At the PET-OMAD-S (machine-learned potential) level, Rh₅Mg in R32, no. 155 (at 6 GPa) shows a lowest optical phonon frequency at Γ (imaginary shown as negative) of 126.8 cm⁻¹. At the SOGGA11 level, MgSr₄S₅ in I4/mmm, no. 139 shows a hole effective mass (harmonic mean over directions) of 0.666 mₑ. At the HSE06 level, PbHgAu₂Te₄ in I-42m, no. 121 (on the lattice of Au2HgGeTe4) shows a density of states N(E) averaged over approximately EF ± 0.2 eV of 0.155 states/eV per atom. According to WC, BaSrCaWO6 in I-4 (remark: doubtful: it includes the strain energy of another functional's geometry) has a ΔHf of -2.9 eV atom⁻¹.